First-principles data

Crystal  Symmetry  System  Functional  Remark  Result
Ba₂CaV₂O₈  R3̄m, no. 166  -  r²SCAN  has imaginary modes; without LO-TO splitting  ω_max(Γ) 938 cm⁻¹
baryte (barium sulfate)  -  T = 300 K  r²SCAN  -  frequency at which the normalised accumulated lattice thermal conductivity for 100 nm crystallites reaches 50% 47 cm⁻¹; frequency at which the normalised accumulated lattice thermal conductivity for 100 nm crystallites reaches 90% 175 cm⁻¹
Ca₂MgO₃  Immm, no. 71  electron carriers  r2SCAN + spin-orbit coupling  -  thermopower S with 1e+18 carriers/cm³ at 600 K -590 μV K⁻¹; thermopower S with 1e+19 carriers/cm³ at 600 K -394 μV K⁻¹; thermopower S with 1e+20 carriers/cm³ at 600 K -217 μV K⁻¹; thermopower S with 1e+21 carriers/cm³ at 600 K -90 μV K⁻¹
Ag₂TiI₆O₁₈  R3̄, no. 148  -  r²SCAN  -  root-mean-square displacement of oxygen along the c axis at 298 K 0.124 Å; O RMS displacement ⊥ c at 298 K 0.128 Å